Simulation summary

[harmonic transition-state theory on rev-vdW-DF2] step Ir(CH2CHCH2)3* + O* → Ir(CH2CHCH2)2* + CH2CH(CH2)O* on Ir(211) with a preadsorbed O coverage of 7.7 nm⁻², 1.82 nm² cell (remark: this method missed its lab check on clean surfaces' barriers; the barrier may be too low, as DFT didn't follow the whole path; DFT didn't follow the whole path; may be too fast, as any rise to the separated fragments isn't counted): log10 of the forward rate constant in s⁻¹ at 200 °C, per site at unit coverages = -15.8, log10 of the forward rate constant in s⁻¹ at 300 °C, per site at unit coverages = -10.7, log10 of the forward rate constant in s⁻¹ at 400 °C, per site at unit coverages = -7.1
[RPBE] Ru_Si at the (211) twin boundary in C11b WSi2, one solute atom per 0.85 nm² (remark: not checked against measurements; the solute relaxes over 1 Å off that site): E_seg at the most stable segregation site, relative to a substitutional site in bulk WSi2 (negative if bound) = -2.50 eV
[HSE06-D3(BJ)//r2SCAN+rVV10] low-cristobalite SiO2(101) carrying 4.9 single (Q³) SiOH groups per 100 Å², reaction O-AlH2(NEtMe2)* + H2O → O-AlH(OH)(NEtMe2)* + H2 (co-reactant's ligand exchange; following O-H* + AlH3(NEtMe2) → O-AlH2(NEtMe2)* + H2; the grafted Al is bonded to one O of the surface), 1.63 nm² cell: slab ε_LUMO referenced to the vacuum level (after the step, any evolved gas removed) = -0.70 eV
[harmonic transition-state theory on RPBE//rev-vdW-DF2] the reaction CN* → C* + N* on Ru/Si-terminated CsCl-type RuSi(110) precovered with 14.4 Si per nm², 0.97 nm² cell (remark: the surface itself rearranges; an adsorbed state may be short-lived; only an estimate, as no saddle converged): log10 of the forward rate constant in s⁻¹ at 200 °C = -9.7, log10 of the forward rate constant in s⁻¹ at 300 °C = -6.1, log10 of the forward rate constant in s⁻¹ at 400 °C = -3.5
[r2SCAN+rVV10] adsorbate-free Ge(001)-(2×1), neutral Se atom on Ge's site, 1.28 nm² cell (remark: this method missed its lab check; may include the trapping of the dopant's carrier): ΔE(9→top), negative when favorable = -2.94 eV, segregation energy from layer 9 to layer 2, negative if favorable = -1.41 eV, segregation energy to the 3rd atomic layer from the 9th, between the dimer rows (negative = energetically favored) = -0.44 eV, third-layer segregation energy under a dimer row, referenced to the ninth layer, negative if favourable = -1.04 eV, segregation energy from layer 9 to layer 4 (between dimer rows), negative if favorable = -0.39 eV, E_seg(9→6), negative = favourable = -0.20 eV
[DFT-r2SCAN] amorphous In-Ga-Zn oxide (In:Ga:Zn = 1:2:1), O atom (neighbours Ga at 1.81 Å (which has 4 O), Zn at 1.87 Å (3 O), In at 2.08 Å (5 O); 2.71 Å from the defect) at an O vacancy (charge 0; the missing O was bonded to 1 In, 1 Ga and 1 Zn; nearest metals Ga at 1.7 Å, In at 1.8 Å, Zn at 1.9 Å, Ga at 3.7 Å and In at 4.0 Å) (remark: not checked against measurements; a learned potential made the glass; with the core hole its sign may differ): initial-state ΔBE(O 1s) vs. the O mean in the defect-free film = -0.27 eV, initial-state O 1s core-level shift (CLS) from the same atom's binding energy in the pristine structure = 0.29 eV
[RPBE] Ru at the coherent interface of Ir(111) with Ru(0001), one solute atom per 0.77 nm², matched at 1:1 surface cells, rotated by 0°, Ru strained by 0.5% and 0.5% (remark: the same calculation in r2SCAN missed its lab check; an idealized interface, with no sites tried inside the Ru; the conductor would break within itself first): effect of solute on work of separation, per solute atom, Rice-Wang (positive = cohesion-enhancing, negative = embrittling), Ru-side fracture surface carrying the solute = 1.29 eV
[optB88-vdW on rev-vdW-DF2 geometries] bare α-Al2O3(0001), ordered monolayer of the thiol C7H8S (R-SH → RS* + H*, R = benzyl, H* on a surface anion), 5.11 molecules per nm², 2 per cell (remark: this kind of calculation missed its lab check; such changes were mostly too negative): work function change upon coating (vacuum level shift, no band bending) = 0.95 eV
[rev-vdW-DF2] H2* on I-precovered Al-terminated γ-TiAl(110) (7.3 I per nm²), 1.37 nm² cell (remark: the surface itself rearranges; the layer rearranges into a lower form than its reference; an adsorbed state may be short-lived; the search may have missed a lower arrangement of the layer; may include a further rebuilding of the surface): H-H bond length of the adsorbed species = 0.75 angstrom
[rev-vdW-DF2//r2SCAN+rVV10] (0001)-oriented GaN with NH2 (θ = 0.75) and NH3 (θ = 0.25) preadsorbed on separate top Ga atoms, plus HCl adsorbed at an areal density of 5.7 × 10¹⁴ cm⁻², removal of one surface atom as GaCl3(g), 1.05 nm² cell (remark: not checked against measurements; a rebuilt layer, which a real surface needn't reach; an upper bound; the polar slab has an unscreened field): removal energy at the easiest site found, with any ligands taken from the surface = 3.49 eV
[HSE06-D3(BJ)//r2SCAN+rVV10] silicon (100) surface in the 2×1 reconstruction with one hydrogen atom at each end of every dimer, etch step Br2(g) → Br (held as an anion, near the surface but with no covalent bond to it) + Br (on a further Si and a further Si), with the surface's Si-Si parted (the first reaction of Br2 near the Si-Si back bond of (*Si)2(*SiH)SiBr), 1.18 nm² cell (remark: r2SCAN+rVV10 missed its lab check on barriers; another bond may react more easily): E_act (adsorbed reactants → TS) = 0.49 eV, TS energy relative to isolated reactants = 0.05 eV, reverse activation energy = 0.10 eV, overall activation energy (maximum energy increase from any state to any subsequent state) = 0.49 eV
[transition-state theory with Eckart tunneling on ωB97M-V//ωB97X-D3(BJ)] gas-phase reaction MoO2Br2 + Si(NH2)(OSiH3)3 → MoO(OSi(OSiH3)3)(NH2)Br2, second reactant: a molecular model of an amino group on oxide; surface modeled: silicon oxynitride (remark: not checked against measurements; another of the model's groups binds in the highest saddle, which may lie too low): log10 k at 100 °C (high-pressure limit, k in cm³ molecule⁻¹ s⁻¹) = -21.1, log10 k at 200 °C (high-pressure limit, k in cm³ molecule⁻¹ s⁻¹) = -20.6, log10 k at 300 °C (high-pressure limit, k in cm³ molecule⁻¹ s⁻¹) = -20.2, log10 k at 400 °C (high-pressure limit, k in cm³ molecule⁻¹ s⁻¹) = -19.9
[LC-ωPBE-D3(BJ)/SMD//B3LYP-D4] Si–O bond cleavage in Si(OH)F2-OSiH3 (a cluster model of SiO2) by H3PO4 in aqueous solution, 2 further explicit waters, etchant at 1 mol/L, associative path (remark: this method missed its lab check; the change with temperature is unreliable): log₁₀(k_TST/s⁻¹) per bond (80 °C, [etchant] = 1 M) = 4.8, log₁₀(k_TST/s⁻¹) per bond (160 °C, [etchant] = 1 M) = 4.7
[DFT-r2SCAN] an SnS-type monolayer of SnGeSe2 (Ge and Se above, Sn and Se below), in a form with the cell's two metals shifted opposite ways, on the polar form's lattice (remark: not checked against measurements): ΔE vs. the polar structure = 155.98 meV per 4-atom cell
[r2SCAN with HSE06 band edges] ordered Ga0.25Al0.75P (P-43m, No. 215), N interstitial defect, an ordered alloy (remark: a lower state may be missing; a charge may not be stable): maximum stable charge state, q_max = 2 e
[DD-PBE0 on r2SCAN geometries] interstitial Au in amorphous Si3N4, mean over cells' lowest sites (remark: not checked against measurements; a learned potential made the glass; charge or spin leaves the guest in some cells; the guest binds to a flaw of the glass in some cells): (3+/2+) level relative to the valence band maximum = 0.32 eV
[rev-vdW-DF2] SiH3SiH2SiH2 on silicon-terminated tetragonal MoSi2(112) with a pre-existing (CH3)3CN coverage of 2.4 per nm², 1.65 nm² cell (remark: this method missed its lab check on clean surfaces; the clean surface's cell may differ in width): ΔE_ads relative to the clean surface (positive = weaker adsorption) = 0.58 eV
[rev-vdW-DF2//r2SCAN+rVV10] clean W(110), reaction Ru(dmbd)(CO)3 → Ru(dmbd)(CO)2* + CO* (dissociative adsorption; dmbd = 2,3-dimethylbutadiene), 1.13 nm² cell (remark: not checked against measurements): ΔE_rxn from the separated reactants to the product, at the most favourable site found = -5.47 eV
[LAK on r2SCAN geometries] amorphous mixed oxide of indium, gallium and zinc in the atomic proportions 1:4:1, Ga atom (bonded to 4 O; 3.65 Å from the defect) at interstitial H (charge +1; as a hydroxyl; nearest metals Ga at 2.4 Å, Ga at 2.4 Å, Ga at 2.7 Å, In at 3.1 Å and Ga at 3.1 Å) (remark: such values missed their lab check; a learned potential made the glass): quadrupole interaction constant C_Q of the ⁷¹Ga nucleus = 17.2 MHz
[PBEsol at r2SCAN's lattice] ordered Hf0.5Zr0.5O2 (Pc, No. 7), Ga-for-Hf substitution next to a Si-for-Hf substitution, polar orthorhombic phase, Hf and Zr in alternate (001) planes, charge -1, C1 symmetry: mean Si–O distance (defect Si to 4 O neighbours) = 1.673 angstrom
[CCSD(T)//ωB97X-D3(BJ)] gas-phase ligand-exchange reaction CrO2Cl2 + SiH2I2 → CrO2ClI + SiH2ClI (remark: not checked against measurements): enthalpy change from reactants to products at 298 K = -25.9 kJ/mol
[LAK on r2SCAN geometries] amorphous mixed oxide of indium, gallium and zinc in the atomic proportions 5:1:3, Ga atom (bonded to 5 O; 3.63 Å from the defect) at interstitial H (charge +1; as a hydroxyl; nearest metals Zn at 2.3 Å, Zn at 2.4 Å, Zn at 2.6 Å, In at 2.8 Å and Zn at 3.0 Å) (remark: such values missed their lab check; a learned potential made the glass): quadrupole interaction constant C_Q of the ⁷¹Ga nucleus = 12.6 MHz
[r2SCAN (VASP)] InP (F-43m), Mn on In's site at the intrinsic stacking fault on (111), charge -1 (remark: not checked against measurements; uncertain by about 0.005 eV from the potential step across the fault): dopant segregation energy at the site closest to the fault plane, taken from the side of the polar fault with the lower dopant energy, negative values meaning segregation is favored = 0.026 eV, minimum segregation energy over sites near the planar fault, for the side of the polar fault on which the defect has the lower energy, negative if bound to the fault = 0.004 eV
[DFT-r2SCAN] an O vacancy holding one H in amorphous In-Mg oxide (In:Mg = 5:1) (remark: a learned potential made the glass; not checked against measurements): standard deviation of the per-H reaction energy for H uptake by the vacancy from H2 gas across sites, charge state 0 when empty, +1 when filled, EF at the conduction band minimum = 0.26 eV, standard deviation of the per-H reaction energy for H uptake by the vacancy from H2 gas across sites, charge state +2 when empty, +1 when filled, EF at the conduction band minimum = 0.42 eV